First-principles data

When the reaction [C6H6N]* + Mo(PhEt)2 → [C6H6N]Mo(PhEt)* + PhEt (Mo(PhEt)2 = bis(ethylbenzene)molybdenum) at a full inhibitor layer of aniline (bound by aniline + OH* → C6H6N* + H2O; 4.5 per nm²) on a-Al$_{2}$O$_{3}$ (7.2 OH/nm²) (cell footprint 1.11 nm²) is calculated with optB88-vdW//r2SCAN+rVV10 (remark: not checked against measurements; one patch of a glass that a learned potential made; the slab has a lower form), the reaction energy to the adsorbed products, relative to the separated reactants is 1.16 eV and the overall energy change of reaction from isolated reactants to isolated products is 1.87 eV. We ran RPBE + transition-state theory with r2SCAN vibrations on hexagonal Zr$_{4}$Al$_{3}$ (P6/mmm, No. 191) (0.2 at% Al above stoichiometry) (remark: the same calculation in r2SCAN missed its lab check on diffusion in compounds; leaves out a mechanism that could be faster; a lower path may exist) and found that its activation energy for net-transport (non-tracer) diffusion of Al in the basal plane at 300 °C is 3.37 eV, its log10 D of Al (D in cm²/s, net transport, not tracer) at 100 °C, perpendicular to the c axis is -46.8, its log10 D of Al (D in cm²/s, net transport, not tracer) at 300 °C, perpendicular to the c axis is -30.9 and its log10 D of Al (D in cm²/s, net transport, not tracer) at 400 °C, perpendicular to the c axis is -26.5. We ran r2SCAN+rVV10//rev-vdW-DF2 on HCN* → CH* + N* on the Al-terminated RuAl(100) surface (remark: not checked against measurements) and found that its reaction energy at infinite separation of the adsorbed species is 0.54 eV. When one H substituting for O in amorphous In-Ga-Zn oxide (In:Ga:Zn = 1:1:4) (averaged over sites, Fermi level at E$_{C}$, chemical potentials from ½O$_{2}$ and ½H$_{2}$) is calculated with DD-PBE0 (remark: a learned potential made the glass; not checked against measurements), the defect formation energy E^f[X^q] for q = +1 is 3.57 eV. When Rh(CH$_{2}$CHCH$_{2}$)(CO)$_{2}$ dissociation into Rh(CH$_{2}$CHCH$_{2}$)(CO) and CO on the Si-terminated (011) surface of MnP-type RhSi (lattice axes b < a < c) is calculated with RPBE//rev-vdW-DF2 (remark: this method puts whole depositions too far uphill), the reaction energy at infinite separation of the adsorbed species is -0.40 eV. We ran r2SCAN+rVV10//rev-vdW-DF2 on TiCl$_{2}$* on Al-terminated Al$_{3}$Ti(110) (remark: the same calculation in rev-vdW-DF2 missed its lab check) and found that its ΔE$_{f}$ (vs. Ti(s), HCl(g), H$_{2}$(g)) is -3.96 eV. When a surface Ga atom (bonded to 3 O, and to Cl of the adsorbate; 1.1 Å below the adsorbate-free surface's top heavy atom) beside reacted Si2Cl6 (split into Cl5Si2 (on O and Zn) and Cl (on Ga)) on bare amorphous InGaZnO4 (coverage 0.86 per nm²) is calculated with HSE06 ΔSCF on r2SCAN+rVV10 geometries (remark: its lab check passed, but had no case like this; one small patch, and a learned potential made the glass; other products may be lower), the Ga 2p3/2 CLS relative to the substrate component is 0.70 eV. When Hg on Hf's site in monoclinic HfO2 (P21/c) (net spin 0 μB at charge 0 and 1 μB at charge -1) is calculated with HSE06 (remark: a lower electronic state was found; the host also self-traps holes; such energies were too low in their lab check), the vertical photoionization energy for hole emission from charge state 0 is 5.58 eV. When NH3 adsorbed on Si-terminated ZrSi2(021) (axes c < a < b) is calculated with RPBE//rev-vdW-DF2 (remark: the same calculation in rev-vdW-DF2 missed its lab check), the E$_{ads}$ (negative if bound) is -0.51 eV. When the reaction Sn* + F* + H2(g) → SnH* + HF(g) at a top Sn atom (originally bonded to 6 F) on SnF$_{4}$(001) (simulation cell with a 1.65 nm² cross-section parallel to the surface) is calculated with HSE06-D3(BJ)//r2SCAN+rVV10 (remark: not checked against measurements; a state may be metastable), the reaction energy of the ligand's uptake is -0.06 eV. We ran LAK with a full core hole on r2SCAN geometries on an O atom (neighbours Ga at 1.85 Å (which has 4 O), Ga at 1.85 Å (4 O), Ga at 2.02 Å (5 O)) in amorphous Ga2O3 (defect-free, quenched sample 2, 1 eV broadening, energy scale calibrated to ZnO's measured peak) (remark: not checked against measurements; a learned potential made the glass) and found that its absolute height of the 1st of 2 peaks in the oxygen K-edge absorption spectrum is 1.43 Mb and its cross section at the 2nd of 2 maxima in the O K-edge NEXAFS is 0.66 Mb. We ran r2SCAN on W at an interstitial site (W$_{\mathrm{i}}$) in 4H-silicon carbide (4H, q = 0) (remark: such values missed their lab check; the frozen core may make Si's shifts 10 to 20% too large) and found that its initial-state E$_{B}$(defective) − E$_{B}$(pristine) for Si 2p, averaged over 3 atoms 2.2 Å from the defect center is 0.30 eV, its initial-state E$_{B}$(defective) − E$_{B}$(pristine) for Si 2p, averaged over 2 atoms 2.4 Å from the defect center is 0.18 eV, its initial-state Si 2p core-level binding energy shift relative to the pristine crystal for an atom 2.5 Å from the defect center is 0.18 eV, its initial-state E$_{B}$(defective) − E$_{B}$(pristine) for Si 2p, averaged over 3 atoms 3.7 Å from the defect center is -0.05 eV and its initial-state Si 2p core-level binding energy shift relative to the pristine crystal for an atom 4.0 Å from the defect center is -0.21 eV. When the reaction cyclo[C(CF3)CHC(CF3)OSiHO]* → cyclo[C(CF3)CHC(CF3)OSiO]* + H* on Ir(211) is calculated with harmonic transition-state theory on r2SCAN+rVV10//rev-vdW-DF2 (remark: the same calculation in rev-vdW-DF2 missed its lab check on barriers; the saddle is mainly another motion than the bond's breaking), the log10(k$_{f}$/s⁻¹) at 200 °C is 9.9, the log10(k$_{f}$/s⁻¹) at 300 °C is 10.4, the log10(k$_{f}$/s⁻¹) at 400 °C is 10.8 and the log₁₀(k_−1/s⁻¹), reverse step, per site with θ = 1 for each reacting adsorbate, T = 300 °C is 2.1. We ran r2SCAN+rVV10 on the reaction HfCl4 → HfCl3* + Cl* at a full inhibitor layer of aniline (bound by aniline → C6H6N* + H*; 2.7 per nm²), less one molecule per cell, on adsorbate-free (010) face of NiSi (Miller indices referred to the Pnma cell with b shortest) (cell footprint 1.13 nm²) (remark: not checked against measurements; other bonds change too; the slab has a lower form) and found that its ΔE‡ relative to the separated reactants is -1.19 eV, its activation barrier from the adsorbed state is 0.18 eV, its ΔE$_{TS}$, inhibited minus uninhibited surface, each at its best site is 0.54 eV and its reaction energy to the adsorbed products, relative to the separated reactants is -1.20 eV. We ran r2SCAN on a Ga atom (neighbours O at 1.85, 1.90, 1.95 and 2.02 Å; H at 1.68 Å; nearest metal In at 3.11 Å; 1.68 Å from the defect) at an O vacancy holding one H (charge +1; as H on metal; the missing O was bonded to 1 In and 3 Ga; nearest metals Ga at 1.8 Å, In at 2.0 Å, Ga at 2.5 Å, Ga at 2.7 Å and Ga at 3.0 Å) in amorphous In-Ga oxide (In:Ga = 1:1) (remark: not checked against measurements; a learned potential made the glass; without the cell's charged background, about 0.2 eV higher per unit of positive charge; with the core hole its sign may differ) and found that its Ga 1s BE shift (initial state only) vs. mean Ga BE of the defect-free film is 0.33 eV and its initial-state Ga 1s core-level binding energy shift relative to the same atom in the defect-free structure is 0.35 eV. We ran CCSD(T)//PBE0-D3(BJ) on the gas-phase reaction WOBr → WBr + O (remark: not checked against measurements) and found that its enthalpy change for the reaction at 298 K is 731.2 kJ/mol. When substitutional Cl (Cl$_{\mathrm{Si}}$) in silicon-I (spin state with total moment 1 μB for defect charge +2 and 0 μB for defect charge +1) is calculated with HISS (remark: the spin is unsure; may be a broken-symmetry spin state; other motions may carry the capture; the carrier moves to other atoms on the way, and a lower barrier may exist; such barriers missed their lab check, and real ones can be far lower), the Marcus barrier for electron capture in charge state +2 is 1.50 eV. We ran DD-r2SCAN on Na at an interstitial site (Na$_{\mathrm{i}}$) in quartz (silica) (P3$_{2}$21, No. 154) (overall spin moment 1 μB when the defect charge is 0, 0 μB when it is -1, metastable arrangement when it is -1) (remark: one charge is never the lowest (negative U)) and found that its transition level ε(-/0) measured from the VBM is 8.63 eV and its transition level ε(-/0) measured down from the CBM is 1.95 eV. We ran ωB97M-V//ωB97X-D3(BJ) on gaseous HfCl3(O2CH) (name: trichloro(formato)hafnium) and found that its energy change of the cation on relaxation from the neutral geometry is -0.94 eV and its E(anion//anion) − E(anion//neutral) is -0.48 eV. When the reaction Si-O + HCl → Si-Cl + H-O of one molecule with one Si-O bond in amorphous SiO$_{2}$ containing one OH for every six silicon atoms (simulated as Si$_{36}$O$_{75}$H$_{6}$) (one scissile bond of 1.61 Å selected for a low-lying transition state, with 4 O around the target Si and 2 Si around the leaving O, whose other bond is at 140° to it) is calculated with transition-state theory on r2SCAN+rVV10 (remark: not checked against measurements; the glass is a bond-switching model; the highest of 2 saddles; rough, as the saddle's unstable mode wasn't resolved; a higher saddle may lie on the way; no tunnelling or back reaction), the log10 of the attempt frequency in s⁻¹ at 25 °C, including the zero-point energy factor is 10.0, the log10(k/s⁻¹) at 400 °C, with the molecule already next to the bond is 1.8, the log10 per-bond rate (s⁻¹, equilibrated with 1 bar of gas, 400 °C) is -1.0, the log10 of the attempt frequency in s⁻¹ at 400 °C, including the zero-point energy factor is 10.5, the log10(k/s⁻¹) at 900 °C, with the molecule already next to the bond is 5.7 and the log10 per-bond rate (s⁻¹, equilibrated with 1 bar of gas, 900 °C) is 1.7. When an N atom (in C4H13N2Si; bonded to 2 C and Si; one of 2 alike) of the adsorbed product of the step N-H* + SiH(NMe2)3 → N-SiH(NMe2)2* + HNMe2 on β-Si3N4(0001) with 6.0 NH2 and 6.0 NH per nm² (coverage 0.67 per nm²) is calculated with r2SCAN on r2SCAN+rVV10 geometries (remark: the product may have lower forms), the ground-state partial charge on N from Bader analysis is -1.55 e, the N Bader charge (core-hole state, incl. hole charge) is -1.32 e, the gain in QTAIM electron population of the adsorbate due to the core hole (exaggerates the charge transfer) is 0.11 and the peak-to-peak variation of the initial-state nitrogen 1s shift among like atoms is 0.19 eV. When Cl⁻ production by DEA to gas-phase CoCl$_{2}$(C$_{2}$H$_{4}$) with CoCl(C$_{2}$H$_{4}$) as the neutral fragment is calculated with ωB97M-V//ωB97X-D3(BJ) (remark: not checked against measurements), the reaction threshold energy from thermochemistry at 0 K is -0.56 eV. When the gas-phase dissociation BH(OEt) → BH + OEt is calculated with r2SCAN-D4//ωB97X-D3(BJ) (remark: not checked against measurements; a structure keeps a stray imaginary mode), the bond dissociation energy at 0 K is 5.37 eV. When the gas-phase reaction SbH2F → SbH2 + F is calculated with PBE0-D3(BJ), the R(Sb-F_LG) in the reactant, LG = leaving group is 1.921 Å, the total WMBO to the leaving ligand is 0.62, the relaxed force constant of the dissociating bond is 359 N/m, the total Bader charge of the departing ligand in the reactant complex is -0.72 e and the electronic dissociation energy with fragments kept at their geometries in the reactant is 420 kJ/mol. We ran ωB97M-V//ωB97X-D3(BJ) on the gas-phase dissociative electron attachment e⁻ + GaMe2(CF3) → GaMe2 + CF3⁻ (remark: not checked against measurements) and found that its reaction threshold energy from thermochemistry at 0 K is 1.52 eV. When a surface Rh atom (bonded to H and 9 Rh, and to C of the adsorbate; 0.2 Å above the adsorbate-free surface's top heavy atom) beside reacted HCOOH (split into CHO2 (on Rh) and H (on Rh)) on pristine Rh(111) (θ = 1.01 nm⁻²) is calculated with r2SCAN ΔSCF on r2SCAN+rVV10 geometries (remark: other products may be lower), the Fermi-referenced Rh 3d5/2 XPS binding energy calibrated to a single measured peak is 307.37 eV, the Rh 3d5/2 CLS relative to the substrate component is 0.15 eV, the Rh 3d5/2 initial-state shift vs. the substrate line is -0.23 eV and the relaxation contribution to the Rh 3d5/2 chemical shift with respect to the substrate peak is 0.38 eV. We ran scalar-relativistic r2SCAN on an isolated pair of neutral Zr and In atoms (lowest electronic state found, positive if the In end is positive) and found that its electric dipole moment μ(r = 1.3 Å) is -1.54 D, its electric dipole moment μ(r = 1.4 Å) is -1.74 D, its electric dipole moment μ(r = 1.5 Å) is -3.94 D, its electric dipole moment μ(r = 1.6 Å) is -3.15 D, its electric dipole moment μ(r = 1.8 Å) is -3.49 D and its electric dipole moment μ(r = 2 Å) is -1.69 D. We ran scalar-relativistic r2SCAN on a pair of neutral S and Te atoms in vacuum (in the lowest electronic state located) and found that its highest occupied one-electron energy level at an internuclear separation of 0.7 Å is -3.62 eV, its highest occupied one-electron energy level at an internuclear separation of 0.8 Å is -3.63 eV, its highest occupied one-electron energy level at an internuclear separation of 0.9 Å is -3.65 eV, its highest occupied one-electron energy level at an internuclear separation of 1 Å is -3.72 eV, its highest occupied one-electron energy level at an internuclear separation of 1.1 Å is -3.80 eV and its highest occupied one-electron energy level at an internuclear separation of 1.2 Å is -3.89 eV. We ran rev-vdW-DF2//r2SCAN+rVV10 on the reaction 1/2 H2(g) → H(surface) on Al(111) slab, initially bare, with H surface coverage of 4.8 atoms per square nanometre (simulation cell with a 0.83 nm² cross-section parallel to the surface) (remark: r2SCAN+rVV10 missed its lab check; a rebuilt layer, which a real surface needn't reach) and found that its cumulative average reaction energy up to this coverage, starting from zero is 0.15 eV and its incremental reaction energy, averaged from 3.6 per nm² up to this coverage is -0.17 eV. We ran PBEsol on the rutile polymorph of TiO$_{2}$ ((110) film strained 25% of the way to the lattice of RuO2, space group Cmm2, the ideal rutile cell's axes a ≤ b) (remark: not checked against measurements; functionals disagree on whether it's polar; its symmetry isn't settled; undoped rutile TiO2 comes out much too soft) and found that its average polar shift of Ti in the a direction is 0.000 Å, its average polar displacement of Ti along b is 0.000 Å and its mean polar off-centring of titanium along the c axis is 0.061 Å. When the band of the Mo-Cl stretch of Cl bonded to Mo and Ru (mixed with the Ru-Cl stretch of Cl bonded to Mo and Ru; one mode per cell) at the reacting site after the step MoO2Cl2 → MoOCl2* + O* on bare Ru(0001) surface (cell covering 1.0 square nanometres) is calculated with rev-vdW-DF2 (remark: not checked against measurements; the product may have lower forms), the IR band intensity per simulation cell (electric field along the surface normal) is 2.2 km/mol. When IrF$_{2}$(NH$_{2}$)⁻(g) → IrF(NH$_{2}$)(g) + F⁻(g) is calculated with ωB97M-V//ωB97X-D3(BJ) (remark: not checked against measurements; a ground state's spin is unsure), the ΔE$_{diss}$(0 K) is 2.53 eV.